[vdW-DF-C09] WMo2VS8 in Pmm2: formation energy = -1.25 eV per atom
[PBE] Hf3 O8 W1 in Cmmm: volume per atom = 12.6 Å³/atom
[PBEsol] Au1 P1 S4 in I-4, (100) surface plane, 13.1 Å film: ionization potential = 5.48 eV
[PBEsol] Al3 In1 in I4/mmm: average DOS within approximately ±0.2 eV of the Fermi level = 0.405 states/eV per atom, average Fermi velocity = 14.42 10⁵ m/s
[HSE06] Hf1 O8 Sn2 Ti1 in P3m1: calculated band gap = 5.44 eV
[optB88-vdW] N3 Sc2 V1 in P-3m1, cadmium on the vanadium site, 1 in 4 (remark: doubtful: it includes the strain energy of another functional's geometry): ΔE_sub = 4.62 eV
[HSE06@PBE] cadmium(II) telluride, (110)-oriented film, about 12 Å thick: electron affinity = 3.83 eV
[PBE] C3 Ge3 Pb2 Si4 in Cm: average DOS within approximately ±0.4 eV of the Fermi level = 0.285 states/eV per atom
[PBE] Cu3 Ni2 in C2/m, (001) surface plane, 8.0 Å film: nearest-neighbor distance averaged over all atoms = 2.447 angstrom, distance between the top and bottom atomic planes of the slab = 6.951 angstrom, smallest interatomic separation = 2.411 angstrom
[PBEsol] hafnium(IV) telluride in Fd-3m, (001) surface plane, 11.3 Å film: work function = 5.00 eV
[PBEsol] Cd2 Hg1 S1 Se3 Zn1 in Pm, arsenic on the selenium site (next to 1 Cd, 2 Hg and 1 Zn), 1 in 12: ΔE_sub = 1.56 eV
[MACE-MPA-0 (machine-learned potential)] Hf1 N1 Ti1 in Pmn2₁: volume per atom = 13.9 Å³/atom
[r²SCAN+D3(BJ)] Ga3 In1 S4 in P3m1, arsenic on the sulfur site (site 2 of 4), 1 in 16: ΔE_sub = 1.98 eV
[r2SCAN] Co1 Ni1 Si2 in Pmn2₁: length of lattice vector a = 3.173 angstrom, b = 5.132 angstrom, cell parameter along the c axis = 5.734 angstrom, theoretical density = 6.181 g/cm^3, nearest-neighbor distance averaged over all atoms = 2.258 angstrom, smallest interatomic separation = 2.243 angstrom
[PBE+D3(BJ)] GeSiO4 in P-421m, (100) surface, 8.7 Å film: calculated band gap = 2.90 eV
[PBE] Ge2 Ti1 V1 in Imm2, (100) surface plane, 8.0 Å film (remark: doubtful: it includes the strain energy of another functional's geometry): surface energy = 1.56 J/m²
[PBEsol] Hf1 Ta3 in Cmmm: volume per atom = 18.5 Å³/atom
[PBEsol] Mo1 W5 in Cmmm, (010) surface plane, 9.0 Å film (remark: doubtful): average DOS within approximately ±0.2 eV of the Fermi level = 0.829 states/eV per atom
[PBEsol] wurtzite indium monoantimonide, (10-10) surface plane, 8.0 Å film: ionization potential = 4.60 eV; vs observed: InSb (F-43m): ionisation energy 4.77 eV
[PBE+D3(BJ)] In3Se2S in Cm, sheet, 1 layer (remark: doubtful): electron affinity = 4.32 eV
[r²SCAN+D3(BJ)] Ti4N4Cl3Br in Fmm2: volume per atom = 17.0 Å³/atom
[EAM (force field)] Ag in Fm-3m, (110) surface, 13.2 Å film: surface energy = 1.02 J/m²; vs observed: Ag (Fm-3m): mean surface energy 1.14 J/m² (crystal-vapor)
[SCAN] C2 Ge1 Sn3 in P3m1, neutral copper interstitial defect, 24-atom cell, from the pure elements (remark: doubtful: it includes the strain energy of another functional's geometry): ΔE_f = 1.20 eV
[PBEsol] Hf1 N3 Nb1 Ti1 in I4mm, neutral nitrogen vacancy (next to 4 Hf, 1 Nb and 1 Ti), 30-atom cell: mean radial displacement of the defect's first coordination shell (positive outward) = 0.026 angstrom, maximum atomic displacement in the host lattice = 0.047 angstrom